Calculated properties

When wurtzite-structure ZnO with 8.33% cation-site occupancy by scandium and 4.17% charge-compensating metal-site vacancies (zero stress, one Zn₄₂Sc₄O₄₈ special quasirandom structure (SQS)) is calculated with r2SCAN+rVV10, the mass density is 5.412 g/cc, the effective polar phonon frequency (⊥ c) is 411 1/cm and the effective polar phonon frequency along the c axis is 306 1/cm.
We ran r2SCAN+rVV10 on the P21/c monoclinic phase of ZrO₂ with Sn dopants occupying 6.25% of cation sites (polar-phase (001) in-plane lattice, ε∥ = -2%, this phase in its lowest-energy epitaxial orientation, single quasirandom Zr₃₀Sn₂O₆₄ supercell) and found that its mass density is 6.095 g/cc and its effective phonon frequency of the polar modes is 365 1/cm.
We ran r2SCAN+rVV10 on t-phase HfO₂ (P42/nmc) anion-doped with S on 1.56% of the anion sublattice (no external stress, supercell composition Hf₃₂O₆₃S) (remark: the tetragonal cell is distorted, and is tetragonal only on average) and found that its mass density is 10.336 g/cc.
When Be₄(NO₃)₆O(s) (molecular crystal, space group Pa-3, 8 formula units per primitive cell) is calculated with rev-vdW-DF2, the density is 2.084 g/cc, the lattice constant is 13.931 Å and the lowest non-acoustic phonon frequency at the Gamma point is 32 1/cm.
We ran PBEsol on Cu randomly substituted for Hf in HfN in No. 225 (Hf-site fraction 24%, overall site fraction 12.0/100) (remark: the lattice partly rebuilt itself on relaxing; not fully relaxed) and found that its ρ is 11.9 g/cc and its (V − V_perfect)/V_perfect at equal number of lattice sites (uncertainty ≥ 0.5 pp) is 1.2 %.
We ran rev-vdW-DF2 on solid Fe(C16H23Si)2 (C16H23Si has SMILES CC(C)(C)c1c[c-]([Si](C)(C)C)c2ccccc12) (ordered representation of a disordered molecular crystal, in space group P21/c, primitive cell containing 4 formula units) and found that its density is 1.236 g/cc and its length of the crystallographic unique axis is 9.786 Å.
We ran rev-vdW-DF2 on solid Mn(C6H5O)(CO)3 (C6H5O has SMILES [O-]C=C1C=CC=C1) (molecular solid, space group: P21/c, formula units per primitive cell: 4) and found that its density is 1.786 g/cc, its length of the crystallographic unique axis is 11.413 Å and its lowest non-acoustic phonon frequency at the Gamma point is 33 1/cm.
We ran PBEsol on Cu randomly substituted for Ni in NiAl in No. 221 (Ni-site fraction 50%, overall site fraction 25.0/100) and found that its ρ is 5.99 g/cc and its (V − V_perfect)/V_perfect at equal number of lattice sites (uncertainty ≥ 0.5 pp) is 4.7 %.
We ran rev-vdW-DF2 on solid Fe(C14H15)(C5Me5) (C14H15 has SMILES Cc1c2c(c(C)[c-]3cccc13)CCC2) (molecular crystal, space group P-1, 2 formula units per primitive cell) and found that its density is 1.352 g/cc and its lowest non-acoustic phonon frequency at the Gamma point is 27 1/cm.
We ran rev-vdW-DF2 on solid Hf(C5Me5)2H2 (molecular crystal in P21212, 8 formula units in the primitive cell, hypothetical structure modelled on the Zr analogue) and found that its density is 1.626 g/cc, its minimum cell length is 15.238 Å, its second largest of the lattice parameters a, b and c is 15.524 Å and its largest of the lattice parameters a, b and c is 15.571 Å.
When Ga randomly substituted for Si in TiSi₂ in No. 70 (Si-site fraction 18%, overall site fraction 11.9/100) is calculated with PBEsol, the ρ is 4.63 g/cc and the (V − V_perfect)/V_perfect at equal number of lattice sites (uncertainty ≥ 0.5 pp) is 3.2 %.
We ran r2SCAN+rVV10 on ZrO₂ in the monoclinic P21/c structure, Mg content 3.12% of cation sites, oxygen-vacancy content 1.56% compensating and 3.12% uncompensated, per oxygen site (zero stress, one Zr₃₁MgO₆₁ special quasirandom structure (SQS)) and found that its mass density is 5.679 g/cc and its effective phonon frequency of the polar modes is 354 1/cm.
When randomly placed Ti atoms on Mo sites in Mo in Im-3m (25.0 per 100 lattice sites) is calculated with PBEsol, the ρ is 9.14 g/cc and the (V − V_perfect)/V_perfect at equal number of lattice sites (uncertainty ≥ 0.5 pp) is 0.2 %.
We ran r2SCAN+rVV10 on N-doped monoclinic HfO₂ (P21/c) with N on 3.12% of anion sites and charge-compensating vacancies on 1.56% of O sites (epitaxially constrained to the polar phase's 0% biaxially strained (001) plane, in its own most stable orientation, Hf₃₂O₆₁N₂ cell) and found that its mass density is 10.213 g/cc and its effective phonon frequency of the polar modes is 350 1/cm.
We ran rev-vdW-DF2 on solid Er2(C2H12B2N)6 (C2H12B2N has SMILES [BH3-][N+]([BH3-])(C)C) (molecular crystal, space group Pna21, 4 formula units per primitive cell, an ordered model of a disordered crystal) and found that its density is 1.417 g/cc, its minimum cell length is 9.244 Å, its second largest of the lattice parameters a, b and c is 13.834 Å and its largest of the lattice parameters a, b and c is 28.040 Å.
When randomly placed interstitial C atoms in CoSi2 in Fm-3m (5.8 per 100 lattice sites, begun on the site that a DFT search chose) is calculated with PBEsol (remark: the interstitials may not be on their most stable site), the ρ is 4.96 g/cc and the (V − V_perfect)/V_perfect at equal number of lattice sites (uncertainty ≥ 0.5 pp) is 4.5 %.
When wurtzite-structure Zn₀.₆₇Mg₀.₃₃O with 4.17% cation-site occupancy by silicon and 4.17% charge-compensating metal-site vacancies (zero stress, one Zn₂₈Mg₁₆Si₂O₄₈ special quasirandom structure (SQS)) is calculated with r2SCAN+rVV10, the mass density is 4.540 g/cc, the effective polar phonon frequency (⊥ c) is 426 1/cm and the effective polar phonon frequency along the c axis is 390 1/cm.
We ran PBEsol on O atoms randomly occupying interstitial sites in Ni₃Al in No. 221 (defect-to-lattice-site ratio 5.8:100, initial spin moments aligned parallel) and found that its ρ is 7.54 g/cc and its (V − V_perfect)/V_perfect at equal number of lattice sites (uncertainty ≥ 0.5 pp) is 4.6 %.
We ran PBEsol on randomly placed Ru atoms on Ta sites in Ta in Im-3m (12.0 per 100 lattice sites) and found that its ρ is 16.8 g/cc and its (V − V_perfect)/V_perfect at equal number of lattice sites (uncertainty ≥ 0.5 pp) is -3.5 %.
We ran PBEsol on Ru randomly substituted for Al in RuAl in No. 221 (11.8 per 100 lattice sites, i.e. 24% of the Al sublattice, ferromagnetic initialization) and found that its ρ is 9.07 g/cc and its (V − V_perfect)/V_perfect at equal number of lattice sites (uncertainty ≥ 0.5 pp) is 1.0 %.